With r²SCAN, we obtain for a neutral Al vacancy in Sc3InAl2N6 (P2/m) (24-atom cell) (remark: doubtful: the cell, or its vacuum, may be too small for this result) an average outward displacement of the defect's nearest neighbors of 0.260 angstrom and a greatest distance moved by any host atom of 0.737 angstrom. Calculations on a neutral Al vacancy (site 1 of 3) in Co4PtAl5 (P4/mmm) (40-atom cell) with r²SCAN yield an average outward displacement of the defect's nearest neighbors of -0.042 angstrom and a greatest distance moved by any host atom of 0.083 angstrom. With r²SCAN, we obtain for a neutral Sn vacancy in La5CoSn (P4/mmm) (28-atom cell) an average outward displacement of the defect's nearest neighbors of 0.055 angstrom and a greatest distance moved by any host atom of 0.442 angstrom. Calculations on the Sc_Ag^{0} defect (site 2 of 2) in Sc3PdAg3O8 (C2/m) (30-atom cell) with r²SCAN yield an average outward displacement of the defect's nearest neighbors of -0.458 angstrom and a greatest distance moved by any host atom of 1.340 angstrom. With r2SCAN+D3(BJ), we obtain for the Vac_V^{0} defect in vanadium(III) chloride (VCl3) (P-31m) (24-atom cell) an average outward displacement of the defect's nearest neighbors of 0.133 angstrom and a greatest distance moved by any host atom of 0.200 angstrom. With r²SCAN, we obtain for the V_Ag^{0} defect (site 2 of 2) in Ag2GaSnSe4 (I-4) (40-atom cell) an average outward displacement of the defect's nearest neighbors of -0.424 angstrom and a greatest distance moved by any host atom of 0.483 angstrom. With r²SCAN, we obtain for the V_F^{0} defect in griceite (lithium fluoride) (32-atom cell) an average outward displacement of the defect's nearest neighbors of 0.030 angstrom and a greatest distance moved by any host atom of 0.030 angstrom. Calculations on a neutral O vacancy in Ca6Sn2O (Fm-3m) (36-atom cell) with r²SCAN yield an average outward displacement of the defect's nearest neighbors of 0.080 angstrom and a greatest distance moved by any host atom of 0.080 angstrom. Calculations on a neutral Cd vacancy (site 2 of 2) in Cd4Sn5GeO16 (P-1) (26-atom cell) with HSE06 yield an average outward displacement of the defect's nearest neighbors of 0.117 angstrom and a greatest distance moved by any host atom of 0.493 angstrom. Calculations on the V_Hf^{0} defect in Hf2TiPt9 (P4/mmm) (48-atom cell) with r²SCAN yield an average outward displacement of the defect's nearest neighbors of -0.018 angstrom and a greatest distance moved by any host atom of 0.092 angstrom. Calculations on the V_Ba^{0} defect in BaPt2Zn2 (I4/mmm) (25-atom cell) with r²SCAN yield an average outward displacement of the defect's nearest neighbors of -0.031 angstrom and a greatest distance moved by any host atom of 0.113 angstrom. Calculations on the V_Si^{0} defect (9-fold site) in Hf3Cu4Si4 (C2/m) (33-atom cell) with r²SCAN yield an average outward displacement of the defect's nearest neighbors of -0.052 angstrom and a greatest distance moved by any host atom of 0.093 angstrom. Calculations on the Pd_Te^{0} defect in TaPd6Te (P4/mmm) (32-atom cell) with r²SCAN yield an average outward displacement of the defect's nearest neighbors of -0.041 angstrom and a greatest distance moved by any host atom of 0.060 angstrom. With r²SCAN, we obtain for the V_Zr^{0} defect in Zr2NiAl8 (P4/mmm) (33-atom cell) an average outward displacement of the defect's nearest neighbors of -0.071 angstrom and a greatest distance moved by any host atom of 0.088 angstrom. With r²SCAN, we obtain for the V_Zr^{0} defect (next to 3 C and 3 N) in Zr8C3N4 (C2/m) (30-atom cell) an average outward displacement of the defect's nearest neighbors of 0.091 angstrom and a greatest distance moved by any host atom of 0.117 angstrom. With r²SCAN, we obtain for the V_N^{0} defect in molybdenum mononitride (MoN) (P6_3/mmc) (32-atom cell) an average outward displacement of the defect's nearest neighbors of -0.013 angstrom and a greatest distance moved by any host atom of 0.058 angstrom.